{"compound": "adsorbed Pt monomer on compressively strained Co(0001) (1.5%, biaxial)", "method": "RPBE", "remark": "not checked against measurements", "lowest hopping diffusion barrier [eV]": 0.133}
{"compound": "single Ni adatom on 3% biaxially tensile-strained Mo(110)", "method": "RPBE", "remark": "not checked against measurements", "lowest hopping diffusion barrier [eV]": 0.371}
{"compound": "single Pt atom adsorbed on bare Ge(100) in the p(2×2) asymmetric-dimer reconstruction", "method": "rev-vdW-DF2", "remark": "the same calculation in r2SCAN+rVV10 missed its lab check on barriers; the adatom is metastable, as it's lower once it enters or rearranges the surface; it may sink or react before it hops", "lowest hopping diffusion barrier [eV]": 0.422, "second-lowest directional hopping barrier for surface diffusion [eV]": 0.575}
{"compound": "C_1 on Au(100)", "method": "RPBE", "remark": "the same calculation in r2SCAN+rVV10 missed its lab check on barriers", "lowest hopping diffusion barrier [eV]": 0.450}
{"compound": "one Na atom adsorbed on the (111) face of TiN terminated by NH in place of every atom of the next N plane", "method": "RPBE", "remark": "the same calculation in r2SCAN+rVV10 missed its lab check on barriers; an idealized termination", "lowest hopping diffusion barrier [eV]": 0.249}
{"compound": "adsorbed Au monomer on compressively strained Cu(111) (1.5%, biaxial)", "method": "DFT-PBEsol", "remark": "not checked against measurements", "lowest hopping diffusion barrier [eV]": 0.053}
{"compound": "lone W adatom on an octahedrally coordinated (1T) PtS2 monolayer", "method": "r²SCAN+rVV10", "remark": "this method missed its lab check on barriers; the adatom is metastable, as it's lower once it enters or rearranges the surface; it may sink or react before it hops; the program warned about an electronic state; assumes that the spin changes freely along the path", "lowest hopping diffusion barrier [eV]": 0.861}
{"compound": "a single Ag adatom on two layers of pseudomorphic Ag on Pt(111)", "method": "DFT-PBEsol", "remark": "not checked against measurements; the added element's arrangement is assumed", "lowest hopping diffusion barrier [eV]": 0.045}
{"compound": "Ag_1 on Rh(110)", "method": "RPBE", "remark": "the same calculation in r2SCAN+rVV10 missed its lab check on barriers", "lowest hopping diffusion barrier [eV]": 0.351, "second-lowest directional hopping barrier for surface diffusion [eV]": 0.736, "barrier for replacement of a surface-layer atom by the adatom (exchange process) [eV]": 0.986}
{"compound": "a single Ti adatom on Ru(0001) under 1.5% of biaxial compression", "method": "RPBE", "remark": "not checked against measurements", "lowest hopping diffusion barrier [eV]": 0.350}
{"compound": "isolated Ni adatom on clean β-Si3N4(0001)", "method": "HSE06//r²SCAN+rVV10", "remark": "the same calculation in r2SCAN+rVV10 missed its lab check on barriers; the program warned about an electronic state; functionals disagree on its spin; the surface is metastable, as it has a lower form", "lowest hopping diffusion barrier [eV]": 1.090}
{"compound": "lone B ad-atom directly on ZrN(100), with no layer in between", "method": "RPBE", "remark": "the same calculation in r2SCAN+rVV10 missed its lab check on barriers; the program warned about an electronic state", "lowest hopping diffusion barrier [eV]": 2.094}